Computed values

Crystal & Space group & System & Functional & Remark & Result \\
\hline
Mo$_{2}$Zr$_{2}$C$_{3}$ & R3m, rhombohedral & - & PET-OMAD-S (machine-learned potential) & - & elastic stiffness constant C$_{11}$ 364.8 GPa; elastic stiffness constant C$_{12}$ 124.9 GPa; elastic stiffness constant C$_{13}$ 158.5 GPa; elastic stiffness constant C$_{33}$ 350.7 GPa; elastic stiffness constant C$_{44}$ -5.08 GPa \\
VTiO$_{4}$ & Pnc2, orthorhombic & - & LDA & - & density of states N(E) averaged over approximately E$_{F}$ ± 0.4 eV 0.425 states/eV per atom; DOS spin polarization near E$_{F}$ 91.98 %; largest atomic spin magnetic moment 1.043 μB \\
Fe$_{5}$Mn$_{2}$ (001) & P-1, triclinic & 12.3 Å film & HSE06 & - & theoretical E$_{g}$ 0.00 eV \\
Co21B6Sn2 & Fm-3m & Mn substituting for Co (12-fold site), 1 in 21 & BEEF-vdW & doubtful: it includes the strain energy of another functional's geometry & substitution energy 0.21 eV \\
YAgSe2 & P-3m1 & - & MS-PBEl & doubtful: it includes the strain energy of another functional's geometry & formation energy from the elements -1.21 eV atom⁻¹ \\
GaAl$_{7}$N$_{4}$P$_{4}$ & P1, triclinic & - & r2SCAN & - & E$_{mix}$ (ref. Ga$_{2}$NP and Al$_{2}$NP, both Cm) 19.18 meV per atom \\
spinel VMg$_{2}$O$_{4}$ & - & vanadium-site Ni (Ni$_{V}$), 1 in 4 & PBEsol & - & density of states N(E) averaged over approximately E$_{F}$ ± 0.4 eV 0.399 states/eV per atom; DOS spin polarization near E$_{F}$ 18.29 %; net magnetic moment of the simulation cell (spin only) 3.687 μB; largest atomic spin magnetic moment 1.661 μB \\
CuNiSr$_{2}$ (10-10) & P6$_{3}$/mmc, hexagonal & 7.2 Å film & PET-OMat-S (machine-learned potential) & - & surface energy per unit area 0.64 J/m2 \\
AlPt$_{3}$Y$_{2}$ & P6$_{3}$/mmc, hexagonal & - & GAM & - & density of states N(E) averaged over approximately E$_{F}$ ± 0.4 eV 0.542 states/eV per atom \\
In$_{8}$Au$_{4}$TiZr$_{3}$ & I4/mmm, tetragonal & - & SOGGA & - & formation energy from the elements -0.40 eV atom⁻¹ \\
Al$_{2}$NiO$_{4}$ spinel & - & Al-site As (As$_{Al}$), 6.25% As & r2SCAN & - & density of states N(E) averaged over approximately E$_{F}$ ± 0.4 eV 0.011 states/eV per atom; net magnetic moment of the simulation cell (spin only) 16 μB; largest atomic spin magnetic moment 1.669 μB \\
Mg2SiO4 & Fd-3m & Sc substituting for Mg, 1 in 8 & r2SCAN & - & net magnetic moment of the simulation cell (spin only) 1 μB; largest atomic spin magnetic moment 0.467 μB \\
Nb$_{14}$VPt & #123 & - & r2SCAN & - & cell parameter a 6.534 Å; c-axis lattice parameter 6.536 Å \\
Ti$_{5}$TaC$_{4}$Si$_{2}$ & P-3m1, trigonal & - & r2SCAN & - & cell parameter a 3.079 Å; c-axis lattice parameter 17.76 Å \\
HgTl$_{2}$Se$_{2}$ & Pbam, orthorhombic & - & r2SCAN & - & formation energy from the elements -0.35 eV atom⁻¹ \\
ScCrO3 & Pnma & (001) surface, 5.0 Å film & PET-OMat-S+D3(BJ) (machine-learned potential) & not the ground state & surface energy per unit area 1.96 J/m2 \\